Computed values

When dissociative electron attachment to gas-phase B(SH) giving B⁻ + SH is calculated with ωB97M-V//ωB97X-D3(BJ) (remark: not checked against measurements), the thermochemical threshold energy at 0 K is 3.86 eV.

When electron-impact ion-pair formation of Cu⁺ and O⁻ from gas-phase CuO is calculated with B2GP-PLYP-D3(BJ)//ωB97X-D3(BJ) (remark: not checked against measurements), the thermochemical threshold energy at 0 K is 9.14 eV.

We ran PBE0-D3(BJ)//ωB97X-D3(BJ) on the gas-phase dissociative ionization e⁻ + YMe2(OH) → YMe2 + OH⁺ + 2 e⁻ (remark: not checked against measurements) and found that its thermochemical threshold energy at 0 K is 18.17 eV.

We ran CCSD(T)//ωB97X-D3(BJ) on the gas-phase EI fragmentation SbOCl + e⁻ → [SbO]⁺ + Cl + 2e⁻ (remark: not checked against measurements) and found that its thermochemical threshold energy at 0 K is 11.36 eV.

We ran ωB97M-V//ωB97X-D3(BJ) on the gas-phase ion-pair formation e⁻ + SiH2(NHMe2) → SiH2⁻ + HNMe2⁺ + e⁻ (remark: not checked against measurements) and found that its thermochemical threshold energy at 0 K is 8.60 eV.

When electron-impact ion-pair formation from gas-phase AlH2(NH2) yielding AlH2⁺ and NH2⁻ is calculated with ωB97M-V//ωB97X-D3(BJ) (remark: not checked against measurements), the thermochemical threshold energy at 0 K is 11.02 eV.

When the gas-phase dissociative electron attachment e⁻ + Ti(NMe2)(OH)3 → Ti(OH)3⁻ + NMe2 is calculated with ωB97M-V//ωB97X-D3(BJ) (remark: not checked against measurements), the thermochemical threshold energy at 0 K is 2.67 eV.

We ran CCSD(T)//ωB97X-D3(BJ) on the electron-induced loss of a singly charged hydrogen cation from gas-phase AlH2(AsH3) leaving neutral AlH(AsH3) and 2 free electrons (remark: not checked against measurements) and found that its thermochemical threshold energy at 0 K is 15.91 eV.

When dissociative electron capture by gaseous Si(NCO)3 to form the Si(NCO)2⁻ anion and neutral NCO is calculated with PBE0-D3(BJ)//ωB97X-D3(BJ) (remark: not checked against measurements), the thermochemical threshold energy at 0 K is 2.06 eV.

We ran CCSD(T)//ωB97X-D3(BJ) on the gas-phase EI fragmentation SnH3Cl + e⁻ → [SnH2Cl]⁺ + H + 2e⁻ (remark: not checked against measurements) and found that its thermochemical threshold energy at 0 K is 11.01 eV.

When the gas-phase ion-pair formation e⁻ + IrBr → Ir⁺ + Br⁻ + e⁻ is calculated with PBE0-D3(BJ)//ωB97X-D3(BJ) (remark: not checked against measurements; a ground state's spin is unsure), the thermochemical threshold energy at 0 K is 8.63 eV.

We ran PBE0-D3(BJ)//ωB97X-D3(BJ) on the gas-phase dissociative electron attachment e⁻ + SiH(NsBu2) → Si(NsBu2)⁻ + H (remark: not checked against measurements; a ground state's spin is unsure) and found that its thermochemical threshold energy at 0 K is 2.78 eV.